Task: estimate the DFT-HSE06 result for Os on Si's site in 4H-SiC in P63mc (4H polytype, charge +2, spin 1, on the quasi-cubic site of Si, about C3v symmetry, nucleus: C with 4 Si at 1.88 to 1.92 Å, 3.1 Å from the atom with the most spin).
Answer: smallest-magnitude principal value of the ¹³C hyperfine tensor -0.88 MHz, middle principal component of the carbon-13 HFC tensor (ordered by magnitude) -2.21 MHz, largest-magnitude principal component of the carbon-13 HFC tensor -2.21 MHz and part of the ¹³C hyperfine constant a_iso due to core-electron spin polarization 0.27 MHz

Task: estimate the DFT-HSE06 result for Be on C's site next to Be on C's site in C in Fd-3m (charge 0, spin 1, about C3v symmetry, nucleus: C with 4 C at 1.54 to 1.55 Å, 2.46 Å from the atom with the most spin, mean of 3 alike).
Answer: smallest-magnitude principal value of the ¹³C hyperfine tensor 4.01 MHz, middle principal component of the carbon-13 HFC tensor (ordered by magnitude) 4.12 MHz, largest-magnitude principal component of the carbon-13 HFC tensor 9.29 MHz and part of the ¹³C hyperfine constant a_iso due to core-electron spin polarization -1.78 MHz

Q: What does DFT-HSE06 give for a carbon–niobium defect pair (C_O–Nb_Zr) in monoclinic zirconium oxide in P2_1/c (charge -2, spin 1/2, on the O site with 4 Zr at a mean 2.21 Å, about C1 symmetry, nucleus: C with 1 Nb at 2.02 Å and 3 Zr at 2.15 to 2.21 Å, part of the defect, 2.02 Å from the atom with the most spin)?
A: The smallest-magnitude principal value of the ¹³C hyperfine tensor is -8.76 MHz, the middle principal component of the carbon-13 HFC tensor (ordered by magnitude) is -14.4 MHz, the largest-magnitude principal component of the carbon-13 HFC tensor is -19.1 MHz and the part of the ¹³C hyperfine constant a_iso due to core-electron spin polarization is 2.31 MHz.

Task: estimate the DFT-HSE06 result for a carbon–carbon defect pair (C_N–C_N) in c-boron nitride (charge +1, spin 1/2, about C2v symmetry, nucleus: C with 3 B at 1.57 to 1.59 Å, part of the defect and with the most spin, mean of 2 alike).
Answer: smallest-magnitude principal value of the ¹³C hyperfine tensor -13.5 MHz, middle principal component of the carbon-13 HFC tensor (ordered by magnitude) -21.6 MHz, largest-magnitude principal component of the carbon-13 HFC tensor 51.1 MHz and part of the ¹³C hyperfine constant a_iso due to core-electron spin polarization -21.2 MHz